Within SG4, the (100) surface plane of Ca-Mg-Cu compound CaMgCu in P4/nmm (12.7-Å-thick slab) is found to have a mean density of states in a window of roughly ±0.2 eV centred on EF of 0.609 states/eV per atom.
Within PBEsol+DMFT, the (010) surface plane of zirconium nickel silicide (Zr2NiSi2) in C2/m (3.9-Å-thick slab) is found to have a theoretical VBM–CBM gap of 0.0 eV.
Within HSE06, the (001) surface plane of tin mercury sulfide (Sn2HgS3) in I4/mmm (17.7-Å-thick slab) is found to have a theoretical VBM–CBM gap of 0.0 eV.
Aluminum at the magnesium position (Al_{Mg}) (11-fold site) in Ba-Mg-Ag compound BaMg6Ag4 in P-6m2 (1 in every 18 substituted) was studied in PBEsol, where its mean density of states in a window of roughly ±0.4 eV centred on EF equals 0.523 states/eV per atom.
A neutral copper-on-titanium antisite (Cu_{Ti}) in titanium copper germanide (Ti3Cu4Ge2) in P31m (27-atom supercell) was studied in HSE06, where its mean density of states in a window of roughly ±0.4 eV centred on EF equals 0.371 states/eV per atom.
Cadmium at the magnesium position (Cd_{Mg}) (site 2 of 3) in Ba-Mg-Ga-Sn compound Ba2Mg4GaSn3 in C222 (1 in every 12 substituted) was studied in r²SCAN, where its lattice parameter a equals 6.809 Å, its b-axis length equals 6.869 Å, its c-axis lattice parameter equals 12.18 Å, its average distance from the dopant site to its 4 nearest neighbors equals 2.958 Å and its relative change in volume per atom equals -0.140 %.
A (11-20) film of Rb4BeP2 (about 9 Å thick (on the ordered crystal's own axes), with Sn for the outermost Be) was studied in PBEsol+D3(BJ), where its E_vac − E_CBM equals 2.5 eV.
Within r²SCAN, the Cu3AsTe4 (110) surface in Pmn2_1 (10.9-Å-thick slab) is found to have a work function φ of 5.3 eV.
Within MS1, the (101) surface of Hf2AgZn2 in P4/mbm (10.2 Å film) is found to have a work function φ of 3.7 eV.
Within PBEsol, the Yb-Pd-Pt compound YbPd2Pt in P4/mmm is found to have a cell volume per atom of 16 Å3/atom.
Within HSE12, a sheet of hafnium titanium telluride (Hf3TiTe8) is found to have an E_vac − E_CBM of 4.7 eV.
Within PBEsol, the (110) surface plane of Mo-Fe-Pt compound MoFe2Pt3 in P4/mmm (7.6-Å-thick slab) is found to have a theoretical VBM–CBM gap of 0.0 eV.
A neutral platinum vacancy defect (Vac_{Pt}) (next to 4 Pd and 8 Pt) in Pt-Pd-Sn compound Pt6PdSn in P4/mmm (32-atom simulation cell, with respect to the elemental phases) was studied in rev-vdW-DF2 (remark: doubtful: it includes the strain energy of another functional's geometry), where its energy of formation equals 1.5 eV.
Within HSE06, the Ru-Rh compound Ru2Rh in P-3m1 is found to have a theoretical VBM–CBM gap of 0.0 eV.
The (001) surface plane of yttrium iron fluoride (YFeF6) in Fm-3m (8.2-Å-thick slab) was studied in PBEsol, where its E_vac − E_CBM equals 6.4 eV.
Within PET-OMat-S (machine-learned potential), Mg4Hf3ZrNi8 in I4/mmm is found to have an isotropic shear modulus μ (Hill approximation) of 44.82 GPa, a Hill Young's modulus EH of 119.5 GPa, a frequency of the highest optical mode at Γ in the computed cell of 295.3 1/cm, an E_mix (ref. MgZrNi2 and MgHfNi2, both P4/mmm) of -0.231 meV/atom, a Voigt-Reuss-Hill Poisson ratio ν_VRH of 0.333 and a vL (polycrystal) of 4.670 km/s.
Within PBEsol, the Ti-V-W compound Ti2V4W3 in P-3m1 (remark: without LO-TO splitting) is found to have a maximum zone-center phonon frequency (no LO-TO splitting) of 270 1/cm.
vanadium cobalt silicide (VCoSi) in R-3m was studied in r2SCAN+rVV10 (remark: doubtful: the gap is so narrow that the bands may be inverted), where its electron band mass equals 4.35 mₑ.
Pd3Au3Ag3In5Sn in R3 was studied in HSE06 (remark: doubtful: the cell and its end members may not have kept one structure), where its E_mix (ref. PdAuAgSn2 and PdAuAgIn2, both P3m1) equals -11.03 meV/atom.
Within HSE06, the (010) surface of Ti2CrCN2 in Immm (8.3 Å film) (remark: doubtful: it includes the strain energy of another functional's geometry) is found to have a surface energy σ of 1.5 J/m².
Cobalt at the iron position (Co_{Fe}) (site 3 of 6) in Mn-Fe-Pt-Ni compound MnFe6PtNi8 in I4mm (16.7% Co doping) was studied in PBEsol, where its mean density of states in a window of roughly ±0.4 eV centred on EF equals 0.994 states/eV per atom, its spin polarization ratio near the Fermi energy equals -19.58 %, its total spin moment ms of the cell equals 22.72 μB and its highest spin magnetic moment among all atomic sites equals 2.922 μB.
Within r²SCAN, the (10-10) surface plane of iron silicide (Fe5Si) in P-3m1 (13.6-Å-thick slab) is found to have a net magnetic moment μ of 2.0 μB/atom.
Cobalt at the silver position (Co_{Ag}) in lanthanum silver cadmium phosphide (LaAgCdP2) in P3m1 (1 in every 9 substituted) was studied in r2SCAN+rVV10, where its total spin moment ms of the cell equals 2 μB and its highest spin magnetic moment among all atomic sites equals 1.878 μB.
Within r²SCAN, potassium hafnium sulfide (KHfS2) in R-3m is found to have a theoretical VBM–CBM gap of 0.0 eV.
Within HSE06, Te substituting for As in Ga6N2P3As in P3m1 (1 in 4) (remark: doubtful) is found to have a total spin moment ms of the cell of 0.000 μB and a highest spin magnetic moment among all atomic sites of 0.000 μB.
the CuMoO4-III (100) surface (4.6-Å-thick slab) was studied in HSEsol (remark: not the ground state; doubtful: this k-mesh is coarse for a metal), where its E_vac − E_CBM equals 4.1 eV.
A neutral hafnium vacancy defect (Vac_{Hf}) in Hf-Zr-Pd compound Hf2ZrPd9 in P4/mmm (24-atom simulation cell, with respect to the elemental phases) was studied in HSE06 (remark: doubtful: it includes the strain energy of another functional's geometry), where its energy of formation equals 3.9 eV.
A neutral antimony-on-nickel antisite (Sb_{Ni}) (site 1 of 3) in nickel antimonide (Ni6Sb) in P4/mmm (28-atom supercell) was studied in r²SCAN, where its mean density of states in a window of roughly ±0.4 eV centred on EF equals 0.928 states/eV per atom, its spin polarization ratio near the Fermi energy equals -48.86 %, its total spin moment ms of the cell equals 8.707 μB and its highest spin magnetic moment among all atomic sites equals 0.701 μB.
Within PBEsol, iron at the molybdenum position (Fe_{Mo}) in Nb-Mo-Pt compound NbMo2Pt in P4_2/mmc (1 in every 16 substituted) is found to have a mean density of states in a window of roughly ±0.4 eV centred on EF of 1.083 states/eV per atom, a spin polarization ratio near the Fermi energy of -3.99 %, a total spin moment ms of the cell of 1.332 μB and a highest spin magnetic moment among all atomic sites of 1.908 μB.
Within r²SCAN, platinum at the rhodium position (Pt_{Rh}) (site 2 of 3) in lanthanum rhodium silver arsenide (La2Rh4AgAs3) in C222 (1 in every 12 substituted) is found to have a mean density of states in a window of roughly ±0.4 eV centred on EF of 0.547 states/eV per atom.
Within HSE06, cerium gallium oxide (CeGaO3) in Pnma (remark: doubtful) is found to have a theoretical VBM–CBM gap of 3.2 eV.
The (100) surface plane of gadolinium iridium silicide (GdIr2Si2) in I4/mmm (4.0-Å-thick slab) was studied in HSE06 (remark: not the ground state), where its work function φ equals 4.5 eV.